Calculated properties

formula & space group & system & functional & remark & result \\
\hline
the product complex of the gas-phase ligand exchange YCl3 + SiH2I2 → YCl2I + SiH2ClI & - & singlet & ωB97X-D3(BJ) & - & Y-Cl internuclear distance for the bond broken in going from reactants to products 2.92 Å; bond order (Mayer) of the Y–Cl bond broken on going from reactants to products 0.24; Si-I internuclear distance for the bond broken in going from reactants to products 3.96 Å; bond order (Mayer) of the Si–I bond broken on going from reactants to products 0.03; r(Y–I) for the bond made in the reaction 2.80 Å; Mayer bond order (MBO) of the Y–I bond created during the reaction 0.98 \\
bare amorphous Al2O3 & - & one impact of a neutral 35 eV Ar atom, incident along the normal, on a line that passes 0.79 Å from O 0.6 Å below the top and 0.88 Å from Al 1.2 Å below the top, slab at 0 K, depths below the host's highest atom, negative above it & r2SCAN molecular dynamics & one trajectory, not a mean; a learned potential made the glass & lattice kinetic energy of the slab at time 1 fs 0.00 eV; lattice kinetic energy of the slab at time 6 fs 0.00 eV; lattice kinetic energy of the slab at time 11 fs 0.04 eV; lattice kinetic energy of the slab at time 16.1 fs 1.42 eV; lattice kinetic energy of the slab at time 23 fs 9.85 eV; lattice kinetic energy of the slab at time 24.3 fs 11.08 eV \\
S diffusion along the coincidence interface of Cu(111) with bcc Ta(110) & - & 14:10 surface unit cells, twist angle 10.2°, in-plane strain in Ta of 3.1% and -2.7% & DFT (r2SCAN) & this method missed its lab check; an idealized interface & Arrhenius activation energy for diffusion along [$\bar{1}$01], including any point-defect formation term 1.79 eV; Arrhenius activation energy for diffusion along [1$\bar{2}$1], including any point-defect formation term 1.79 eV; activation energy in the easiest direction minus the bulk value 0.31 eV; activation energy of the triple product sδD_gb minus that of bulk diffusion (easiest direction) -1.15 eV \\
zinc-blende gallium monoarsenide & F$\bar{4}$3m & As self-interstitial (As$_{i}$), total magnetic moment 0 μB for q = +1 and 1 μB for q = 0, metastable configuration at q = 0 & DFT (r2SCAN) & this method missed its lab check & charge-state transition level (+/0) referenced to the VBM 0.80 eV; charge-state transition level (+/0) under the CBM 0.16 eV \\
isolated neutral Os–Tl atom pair & - & lowest-energy electronic solution found, vs. two non-interacting atoms & scalar-relativistic r2SCAN & not checked against measurements; lacks spin-orbit coupling, which matters here & interatomic potential energy U(r) at r = 2 Å 2.770 eV; interatomic potential energy U(r) at r = 2.2 Å -0.591 eV; interatomic potential energy U(r) at r = 2.4 Å -1.992 eV \\
reaction Mo(CH3C(O)CC(CH3)O)(acac)* → Mo(acac)* + CH3C(O)CC(CH3)O* on Mo(110) precovered with 11.4 O per nm² & - & 1.75 nm² cell, acac: acetylacetonate & r2SCAN+rVV10//rev-vdW-DF2 & the same calculation in rev-vdW-DF2 missed its lab check on clean surfaces' barriers; the layer has a lower arrangement that the search missed; the layer rearranges into a higher form than its reference, and a lower one may exist; the barrier may be too low, as DFT didn't follow the whole path; the clean surface was searched harder than the layer; the clean surface's cell may differ in width & E$_{TS}$(covered) − E$_{TS}$(clean), both relative to the gas phase 3.81 eV \\
amorphous In-Ga-Zn oxide (In:Ga:Zn = 1:3:6) & - & O atom (bonded to 1 In, 1 Ga and 2 Zn; 2.90 Å from the defect) at an O vacancy holding one H (charge +1; as H on metal; the missing O was bonded to 1 Ga and 3 Zn; nearest metals Ga at 1.7 Å, Zn at 2.0 Å, Zn at 2.1 Å, Zn at 2.6 Å and Zn at 3.4 Å) & DFT (r2SCAN) & not checked against measurements; a learned potential made the glass; without the cell's charged background, about 0.2 eV higher per unit of positive charge; with the core hole its sign may differ & initial-state ΔBE(O 1s) vs. the O mean in the defect-free film 0.18 eV; ΔE$_{B}$(O 1s, initial state) with respect to the same site in the defect-free cell 0.09 eV \\
HfO$_{2}$ + 6.25 at.% Mg (cation basis), orthorhombic Pbca, antipolar, with 3.12% of O sites empty to balance the dopant charge & - & coherent with the (111) plane of the polar phase at -2% biaxial strain, in its own most stable orientation, one SQS supercell (Hf$_{30}$Mg$_{2}$O$_{62}$) & HSE06 on r2SCAN+rVV10 geometries & not checked against measurements & calculated band gap (counting any defect levels) 5.6 eV \\
α-cristobalite SiO2(101) with 2.4 OSiMe3 and 2.4 OH per nm² & - & C atom (in C5H5F3O2; bonded to 3 H and C) of reacted trifluoroacetylacetone (enol) (turned into C6H8F3O2 (with CH3 from the slab, on Si)), coverage 0.61 per nm² & r2SCAN+rVV10 & one of several forms of this termination; other products may be lower & carbon–hydrogen bond length 1.09 Å; d(C–C) 1.49 Å; vertical distance above the highest heavy atom of the adsorbate-free surface 2.8 Å \\
TaN & P-62m & Fe on N's site, rich limits set by the pure elements or spontaneous vacancies, ignoring other compounds & DFT (r2SCAN) & not checked against measurements; may not be converged with the cell's size & Fe impurity formation energy in the Ta-rich limit, referenced to bulk Fe 4.30 eV; Fe impurity formation energy in the N-rich limit, referenced to bulk Fe 7.00 eV \\
a-InGaZnO$_{4}$ with 6.9 surface OH sites per nm² & - & band of the antisymmetric Zn-O stretch of O bonded to Al and two Zn (one mode per cell) at the reacting site after the step O-AlCl2* + H2O → O-AlCl(OH)* + HCl (earlier: AlCl3 monomer binds at O-H and loses Cl as HCl), 1.2 nm² supercell & DFT-PBEsol & one small patch, and a learned potential made the glass; the product may have lower forms & bond length averaged over the stretching bonds 1.934 Å \\
lone Pd adatom on pristine Si(100) (asymmetric dimers, p(2×2) periodicity) & - & no chemical reaction with the support & r2SCAN+rVV10 & this method missed its lab check; an atom lies within the surface; the intact adatom is only metastable & energy required to remove the adatom from the surface to vacuum as a free atom 4.34 eV \\
(0001) plane of graphite & - & one impact of a neutral 80 eV Ar atom, θ$_{i}$ = 0°, aim point 0.1 Å off the centre of the largest gap between the top atoms, impact parameters 1.32 Å and 1.36 Å to two C atoms at the top, T = 0 K, at the instant of maximum force on the projectile & r2SCAN molecular dynamics & one trajectory, not a mean & instantaneous force on the projectile 39.2 eV/Å; d(projectile–nearest C) 1.66 Å; height of the topmost host atom minus that of the projectile -0.85 Å; instantaneous projectile kinetic energy 47.82 eV \\
bare Si0.5Ge0.5(100), with buckled dimers (p(2×2)) & - & Cl atom (bonded to Al; one of 2 alike) of intact adsorbed AlCl3, coverage 0.82 per nm² & HSE06 ΔSCF on r2SCAN+rVV10 geometries & not checked against measurements; one random arrangement of the alloy & ΔBE(Cl 2p3/2) vs. Cl bonded to Al in AlCl$_{3}$(g) -2.58 eV \\
monoclinic zirconium(IV) oxide & P2$_{1}$/c & substitutional Cl on the O site (Cl$_{O}$), net charge +1, oxygen site of coordination number 3, defect symmetry C1 & PBEsol at r2SCAN's lattice & - & average distance between the defect Cl atom and 2 neighboring Zr atoms 2.432 Å \\
β-Si3N4(0001) with 6.0 NH2 and 6.0 NH per nm² & - & etch step (*N)2(*NH)SiF + HF(g) → (*N)2SiF2···*NH2 (HF adding across the Si-N back bond (to *NH); biaxially strained by -2%), 1.44 nm² cell & HSE06-D3(BJ)//r2SCAN+rVV10 with a CCSD(T) cluster correction & r2SCAN+rVV10 missed its lab check on barriers; a lower path may exist & E$_{a}$ (from the adsorbed state) 1.69 eV \\
O vacancy with added Se near the amorphous SiO$_{2}$/amorphous InGaZnO$_{4}$ interface & - & 1.3 Å into the a-InGaZnO$_{4}$ from interface 1 & HISS & one site in one model; includes a wider rearrangement of the stack; not checked against measurements & dissociation energy for release of a free Se atom, defect charge q = +1 in both initial and final states 2.52 eV; dissociation energy for release of a free Se atom, defect charge q = 0 in both initial and final states 2.92 eV; Se binding energy with E$_{F}$ at the conduction band edge of a-InGaZnO$_{4}$ (free-atom reference, positive = bound) 2.92 eV \\
monoclinic hafnium(IV) oxide & P2$_{1}$/c & H–Y complex (H$_{i}$–Y$_{Hf}$), total magnetic moment 1 μB for q = -1 and 0 μB for q = -2, metastable configuration at q = -1 & hybrid DFT (HSE06) & one charge is never the lowest (negative U); the pair isn't bound at some charges; such values missed their lab check & E$_{rel}$ (q = -1, from the q = -2 geometry) 1.66 eV; Huang–Rhys S of the final charge state -1 after a vertical transition at the geometry of charge state -2 53; accepting-mode phonon energy ħΩ for charge state -1, along the -1/-2 configuration coordinate 28 meV; E$_{rel}$ (q = -2, from the q = -1 geometry) 2.06 eV; Huang–Rhys S of the final charge state -2 after a vertical transition at the geometry of charge state -1 53; accepting-mode phonon energy ħΩ for charge state -2, along the -1/-2 configuration coordinate 36 meV \\
anatase TiO$_{2}$ with 4 Ti replaced by Sb and 1 Ti vacancy per 12 f.u. & - & most stable configuration found, fully relaxed cell & DFT-PBEsol & the same calculation in r2SCAN+rVV10 missed its lab check; the rutile cell can't hold a distortion that may lower it; these methods wrongly put other TiO2 phases below rutile & total energy with respect to the rutile phase 4.8 meV per formula unit \\
surface reaction SiHCH$_{2}$CHCH$_{2}$_ads → CH$_{2}$CHCH$_{2}$_ads + SiH_ads at the Co/Si-terminated (110) surface of CoSi$_{2}$ & - & - & harmonic transition-state theory on r2SCAN+rVV10//rev-vdW-DF2 & the same calculation in rev-vdW-DF2 missed its lab check on barriers & 300 °C reverse rate constant per site at unit coverages, log10(k/s⁻¹) 1.4 \\
the gas-phase dissociative ionization e⁻ + VO(OEt)3 → VO(OEt)2⁺ + OEt + 2 e⁻ & - & - & B2GP-PLYP-D3(BJ)//ωB97X-D3(BJ) & not checked against measurements; a structure keeps a stray imaginary mode & 0 K thermochemical threshold energy 11.38 eV \\
(NH$_{2}$ + H)/GaN(10$\bar{1}$0) at a coverage of one NH$_{2}$ on each surface Ga and one H on each surface N & - & reaction N-H* + Ti(NMe2)4 → N-Ti(NMe2)3* + HNMe2 (first ligand exchange), 0.99 nm² surface cell & r2SCAN+rVV10 & - & Ti–N interatomic distance for the new bond in the product structure 1.91 Å \\
intermediate of the gas-phase ligand exchange Rh(C2H4)2(acac) + SiH3N(CH3)2 → Rh(N(CH3)2)(C2H4)2 + SiH3OC(CH3)(CHC(CH3)(O)) & - & singlet, with both the old and the new bonds; acac: acetylacetonate & ωB97X-D3(BJ) & - & entropy minus the summed entropies of the isolated reactants, all at 1 bar and 298 K -213.4 J/(mol K); net Hirshfeld charge on the first reactant moiety 0.22 e \\
TiN(111), with a full layer of NH in the places of the next N & - & Al atom (bonded to O and 2 C, and to N of the surface) of intact adsorbed AlMe2(OiPr), coverage 1.08 per nm² & RPBE ΔSCF on r2SCAN+rVV10 geometries & its lab check passed, but had no case like this; an idealized termination; its calibration, in a metal, may not carry over; the hole is probably overscreened in this small cell & Al 2p3/2 BE (vs. E$_{F}$, one-point calibration to experiment) 73.07 eV \\